Computed values

LAK with a full core hole on r2SCAN geometries gives an O atom (neighbours Ga at 1.84 Å (which has 4 O), Ga at 1.84 Å (4 O), Ga at 2.00 Å (5 O)) in amorphous Ga2O3 (defect-free, quenched sample 4, 1 eV broadening, energy scale calibrated to ZnO's measured peak) (remark: not checked against measurements; a learned potential made the glass) a σ_peak (O K-edge absorption, 1st of 3 peaks) of 0.98 Mb, a σ_abs at O K-edge peak 2 of 3 of 0.98 Mb and an O K-edge XANES peak cross-section (peak 3 of 3) of 0.86 Mb.

r2SCAN with a full core hole predicts that an O atom (neighbours Ga at 1.86 Å (which has 4 O), Ga at 1.88 Å (4 O), Zn at 2.05 Å (5 O)) in amorphous InGaZnO4 (defect-free, quenched sample 1, 1 eV broadening, energy scale calibrated to ZnO's measured peak) (remark: not checked against measurements; a learned potential made the glass) has a σ_peak (O K-edge absorption, 1st of 2 peaks) of 1.10 Mb and a σ_abs at O K-edge peak 2 of 2 of 0.81 Mb.

r2SCAN with half a core hole gives an O atom (of a hydroxyl; neighbours In at 2.12 Å (which has 5 O), In at 2.28 Å (6 O), In at 2.30 Å (6 O); H at 0.987 Å; 0.99 Å from the defect) at interstitial H (charge +1; as a hydroxyl; nearest metals In at 2.4 Å, Ga at 2.7 Å, In at 2.7 Å, In at 2.8 Å and In at 2.9 Å) in amorphous In-Ga oxide (In:Ga = 3:1) (1 eV broadening, energy scale calibrated to ZnO's measured peak) (remark: not checked against measurements; a learned potential made the glass) a σ_peak (O K-edge absorption, 1st of 3 peaks) of 0.75 Mb, a σ_abs at O K-edge peak 2 of 3 of 0.99 Mb and an O K-edge XANES peak cross-section (peak 3 of 3) of 1.05 Mb.

r2SCAN with half a core hole predicts that an O atom (neighbours Ga at 1.86 Å (which has 4 O), In at 2.06 Å (5 O), In at 2.17 Å (3 O); 3.22 Å from the defect) at an O vacancy (charge 0; the missing O was bonded to 3 In; nearest metals In at 1.4 Å, In at 2.1 Å, In at 2.2 Å, In at 3.2 Å and In at 3.6 Å) in amorphous phase of In-Ga-Zn-O with 10:1:1 cation stoichiometry (1 eV broadening, energy scale calibrated to ZnO's measured peak) (remark: not checked against measurements; a learned potential made the glass) has a σ_peak (O K-edge absorption, 1st of 4 peaks) of 1.08 Mb, a σ_abs at O K-edge peak 2 of 4 of 0.83 Mb, an O K-edge XANES peak cross-section (peak 3 of 4) of 0.79 Mb and an O K-edge XAS peak cross-section (peak 4 of 4) of 0.77 Mb.

LAK with a full core hole on r2SCAN geometries gives an O atom (neighbours In at 2.09 Å (which has 5 O), In at 2.12 Å (4 O), In at 2.23 Å (6 O), In at 2.47 Å (7 O); 2.52 Å from the defect) at an O vacancy (charge 0; the missing O was bonded to 3 In; nearest metals In at 1.8 Å, In at 1.9 Å, In at 2.5 Å, In at 3.2 Å and Zn at 3.5 Å) in amorphous phase of In-Ga-Zn-O with 2:1:2 cation stoichiometry (1 eV broadening, energy scale calibrated to ZnO's measured peak) (remark: not checked against measurements; a learned potential made the glass) a σ_peak (O K-edge absorption, 1st of 3 peaks) of 0.99 Mb, a σ_abs at O K-edge peak 2 of 3 of 0.61 Mb and an O K-edge XANES peak cross-section (peak 3 of 3) of 0.38 Mb.

LAK with a full core hole on r2SCAN geometries gives an O atom (neighbours Ga at 1.89 Å (which has 4 O), Ga at 1.89 Å (4 O), Ga at 1.98 Å (5 O)) in amorphous phase of In-Ga-Zn-O with 1:2:1 cation stoichiometry (defect-free, quenched sample 3, 1 eV broadening, energy scale calibrated to ZnO's measured peak) (remark: not checked against measurements; a learned potential made the glass) a σ_peak (O K-edge absorption, 1st of 3 peaks) of 1.17 Mb, a σ_abs at O K-edge peak 2 of 3 of 0.95 Mb and an O K-edge XANES peak cross-section (peak 3 of 3) of 0.47 Mb.

r2SCAN with half a core hole gives an O atom (neighbours Ga at 1.91 Å (which has 4 O), Zn at 2.04 Å (4 O), In at 2.14 Å (5 O), In at 2.21 Å (6 O); 3.8 Å from the defect) at an O vacancy (charge +2; the missing O was bonded to 2 In, 1 Ga and 1 Zn; nearest metals Ga at 2.3 Å, In at 2.3 Å, In at 2.5 Å, Zn at 2.7 Å and In at 3.6 Å) in amorphous phase of In-Ga-Zn-O with 4:1:1 cation stoichiometry (1 eV broadening, energy scale calibrated to ZnO's measured peak) (remark: not checked against measurements; a learned potential made the glass; includes a lasting rearrangement of the glass) a σ_peak (O K-edge absorption, 1st of 4 peaks) of 1.11 Mb, a σ_abs at O K-edge peak 2 of 4 of 1.15 Mb, an O K-edge XANES peak cross-section (peak 3 of 4) of 0.79 Mb and an O K-edge XAS peak cross-section (peak 4 of 4) of 0.56 Mb.

r2SCAN with a full core hole gives an O atom (neighbours Ga at 1.87 Å (which has 4 O), Zn at 1.92 Å (4 O), In at 2.10 Å (5 O), Zn at 2.31 Å (4 O)) in amorphous In-Ga-Zn oxide (In:Ga:Zn = 3:1:1) (defect-free, quenched sample 3, 1 eV broadening, energy scale calibrated to ZnO's measured peak) (remark: not checked against measurements; a learned potential made the glass) a σ_peak (O K-edge absorption, 1st of 3 peaks) of 1.30 Mb, a σ_abs at O K-edge peak 2 of 3 of 0.95 Mb and an O K-edge XANES peak cross-section (peak 3 of 3) of 0.45 Mb.